DFT results

- Mg2Zn3Se5 [Imm2], on the lattice of Mg2Zn3S5: GGA-PBEsol m_h* (harmonic average over directions) 0.340 m₀